Calculated properties

| compound | space group | case | functional | remark | result | experimental value |
|---|---|---|---|---|---|---|
| AlBN<sub>2</sub> | P3m1 | Si substitutional on B (SiB), substituted fraction x = 1/9 | rSCAN | doubtful: it includes the strain energy of another functional's geometry | substitution energy 1.21 eV | - |
| NaLiCaMgBr<sub>6</sub> | R3 | - | PBEsol+D3(BJ) | doubtful: it includes the strain energy of another functional's geometry | energy of mixing from Li2CaMgBr6 and Na2CaMgBr6 in the R3 structure 6.904 meV/atom | - |
| PbCdSn<sub>2</sub>Te<sub>4</sub> | Pmmm | - | PBEsol | - | bulk modulus 48 GPa | - |
| Ba<sub>4</sub>N<sub>2</sub>HBr(11-20) slab | R-3m | t<sub>film</sub> = 6.0 Å | LDA | - | ionization potential 1.79 eV | - |
| Ta<sub>2</sub>WCo<sub>9</sub> | - | (0001) surface slab, film thickness ~12 Å, {111}-oriented with respect to the parent cubic axes, Ru in place of the outermost Co | PBEsol | - | work function 5.31 eV | - |
| YNbO<sub>4</sub>(010) slab | P2/c | t<sub>film</sub> = 16.2 Å | HSE06 | - | calculated smallest direct gap 4.764 eV | bulk YNbO4 (C2/c): optical gap = 4.3 eV (luminescence excitation spectrum) |
| PtSTe | C2/m | neutral S antisite on the Te site (STe), supercell size: 36 atoms | r2SCAN+rVV10 | - | density of states within about 0.4 eV of the Fermi level 0.248 states/eV per atom | - |
| NdPtIn | P-62m | - | PBEsol | doubtful | density of states within about 0.2 eV of the Fermi level 2.232 states/eV per atom | - |
| MnNiS<sub>4</sub> | - | 2D form | r2SCAN | - | electron affinity 5.83 eV | - |
| W<sub>2</sub>Mo(101) slab | I4/mmm | t<sub>film</sub> = 11.9 Å | r2SCAN | - | surface energy 3.88 J/m² | - |
| Y<sub>4</sub>In<sub>2</sub>O | P2<sub>1</sub>/m | P substitutional on O (PO), substituted fraction x = 1/4 | LDA | - | density of states within about 0.4 eV of the Fermi level 0.752 states/eV per atom | - |
| Li2RaGeSe4 | I-42m | (100) surface, 10.5 Å film | MS0 | - | electron affinity 3.72 eV | - |
| TiW3N4 | Imm2 | - | r2SCAN+D3(BJ) | - | volume 9.9 Å³ per atom | - |
| ordered CaSe<sub>0.8</sub>Te<sub>0.2</sub>(001) slab | I4/m | t<sub>film</sub> = 11.9 Å | r2SCAN | - | electron affinity 2.47 eV | - |
| NbVSi | Pnma | (001) surface, 11.8 Å film | HSEsol | - | calculated band gap 0.00 eV | - |
| MnPd<sub>6</sub>Sb | P4/mmm | - | PBEsol | - | volume 15.1 Å³ per atom | - |